Computed values

At the r²SCAN (VASP) level, selenium replacing antimony at the intrinsic stacking fault on the (111) plane in cubic InSb (indium(III) antimonide) in F-43m (in the q = +1 charge state) shows a Bader charge of Se at the site nearest the fault plane of -0.8 e, a d_min(Se–In) at the site closest to the fault plane of 2.823 angstrom, an off-site shift Δr(Se) at the site closest to the fault of 0.01 angstrom, a net atomic charge of Se from Bader analysis, far from the fault of -0.8 e, a smallest selenium–indium separation well away from the fault of 2.821 angstrom and a Se off-site displacement (far from the fault plane) of 0.00 angstrom.

According to DFT-r2SCAN, Ta on W's site in 2H-WSe2 in P63/mmc (2H polytype, at the measured lattice, charge -1, atom: Se with 2 W at 2.53 Å and 1 Ta at 2.56 Å, 2.6 Å from the defect) has a ground-state partial charge on selenium from Bader analysis of -0.63 e and a defect-induced change in the Bader charge on selenium of -0.09 e.

At the r²SCAN on r²SCAN+rVV10 geometries level, a Se atom (in HSe; bonded to H, and to Hf of the surface; accepting an H bond from O) of reacted H2Se (split into HSe (on Hf) and H (on O)) on hydroxylated m-HfO2(-111) with terminal and bridging OH coverages of 2.3 and 2.3 nm⁻² (adsorbate coverage of 0.76 per nm²) (remark: other products may be lower) shows an initial-state Bader charge of Se (no core hole) of -0.53 e, a Bader atomic charge q(Se) in the core-hole final state, hole charge counted of -0.15 e and a Bader electron gain ΔN of the adsorbate in response to core ionization (overestimates the transferred charge) of 0.29.

According to DFT-r2SCAN, selenium incorporated on the oxygen sublattice in monoclinic InGaZnO4 (indium gallium zinc oxide) in P2/m (Ga and Zn ordered in rows, charge +2, on the O site with 2 Ga at 1.90 Å and 2 Zn at 1.99 to 2.34 Å, atom: Se with 1 O at 1.84 Å, 1 Zn at 2.32 Å and 2 Ga at 2.41 to 2.42 Å, part of the defect) has a ground-state partial charge on selenium from Bader analysis of 0.01 e.

At the r²SCAN on r²SCAN+rVV10 geometries level, a Se atom (bonded to 2 Ni and 2 Al of the surface) of reacted H2Se (split into Se (on Al and Ni) and 2 × H (on Ni)) on bare NiAl(110) (coverage 1.08 per nm²) (remark: other products may be lower) shows an initial-state Bader charge of Se (no core hole) of -0.99 e, a Bader atomic charge q(Se) in the core-hole final state, hole charge counted of -0.73 e and a Bader electron gain ΔN of the adsorbate in response to core ionization (overestimates the transferred charge) of 0.74.